1. amorphous SiO2 with 4.1 OH per nm², band of the C-C stretch of CH bonded to two C and Hf (the higher in wavenumber of 2 such; 2 modes per cell) at the reacting site after the step O-H* + O-Hf(C5H5)(NMe2)2* → (O)2Hf(C5H5)(NMe2)* + HNMe2 (earlier: HfCp(NMe2)3 binds at O-H and loses NMe2 as HNMe2), 1.5 nm² cell: GGA-PBEsol (remark: not checked against measurements; one small patch, and a learned potential made the glass; the product may have lower forms) infrared intensity (per cell, field normal to the surface) 0.0 km/mol
2. hydroxylated α-Al2O3(0001), with 15.3 bridging OH per nm², band of the Mo-F stretch of F bonded to Mo (mixed with the bend of OH bonded to two Al; the higher in wavenumber of 2 such; one mode per cell) at the reacting site before the step O-H* + O-MoF5* → (O)2MoF4* + HF (earlier: MoF6 binds at O-H and loses F as HF), 1.4 nm² cell: GGA-PBEsol (remark: not checked against measurements) infrared intensity (per cell, field normal to the surface) 67 km/mol